Computed values

DFT-LDA gives Ta5VSe4 in Cmmm, orthorhombic (remark: doubtful: it includes the strain energy of another functional's geometry) a formation energy referenced to the I4/mmm phases of Ta3Se2 and V3Se2 of 8.803 meV/atom.
GGA-PBEsol predicts that Sn3Pb3Si2 in P3m1 (+1% biaxial strain in the (0001) plane) has a lowest optical phonon frequency at Γ (imaginary shown as negative) of 18.10 cm-1.
r²SCAN gives B4P3Sb in Amm2, orthorhombic (-0.75% uniaxial strain along [001]) a d_max from Sb to its first coordination shell of 2.186 Å and an average strain perpendicular to the loading direction of 0.144 %.
r²SCAN predicts that Tl2HSeBr in P21/m, monoclinic has a formation energy per atom of -0.56 eV per atom.
GGA-PBEsol gives Rb2NaAgTiS4 in C222, orthorhombic a formation energy per atom of -1.16 eV per atom.
GGA-PBEsol predicts that PdSnTe in F-43m, cubic has a density of states N(E) averaged over approximately EF ± 0.2 eV of 0.226 states/eV per atom, an average electron speed at the Fermi level of 4.157 10⁵ m/s, a Voigt–Reuss–Hill shear modulus of 21.50 GPa, an isotropic Young's modulus in the Voigt–Reuss–Hill (VRH) scheme of 59.48 GPa, a c11 of 129.4 GPa and a c12 of 62.62 GPa.
r2SCAN+SOC predicts that Ta2Ru in P4/mmm, tetragonal (remark: doubtful: it includes the strain energy of another functional's geometry) has an energy relative to the I4/mmm phase of 21.58 meV/atom.
MS-B86bl predicts that BeZn3Te4 in P-4m2, tetragonal has a formation energy per atom of -0.42 eV per atom.
PET-OMAD-S (machine-learned potential) predicts that ordered Sc2Te2.5S0.5 in P-1, triclinic has a volume per atom of 26.7 Å^3/atom.
GGA-PBEsol predicts that CdHg2S2Se in R3m, rhombohedral has a lowest optical phonon frequency at Γ (imaginary shown as negative) of 23.21 cm-1.
HSE gives ordered Sc0.5In0.25Al0.25N in P2/m, monoclinic a calculated direct gap Eg,dir of 2.686 eV.
DD-r2SCANH gives LaH2I in P-3m1, trigonal (+3.6% shear strain between [11-20] and [0001]) a calculated energy band gap of 3.67 eV.
r2SCAN+rVV10 predicts that SrPbCu2O2S2 in P3m1, trigonal (remark: without LO-TO splitting) has a highest phonon wavenumber at q = 0 (without LO–TO splitting) of 510 cm-1.
r2SCANh predicts that MgSO4 in Pmn21, orthorhombic has a calculated direct gap Eg,dir of 7.868 eV.
HSE predicts that ordered In0.25Al0.75P0.75Sb0.25 in Amm2, orthorhombic has a volume per atom of 23.7 Å^3/atom.
HSEsol gives MnCu2Ga in Fm-3m, cubic a density of states N(E) averaged over approximately EF ± 0.2 eV of 0.251 states/eV per atom, a spin polarization near the Fermi level of -14.58 %, a Voigt–Reuss–Hill shear modulus of 43.60 GPa, an isotropic Young's modulus in the Voigt–Reuss–Hill (VRH) scheme of 116.6 GPa, a c11 of 133.2 GPa and a c12 of 112.1 GPa.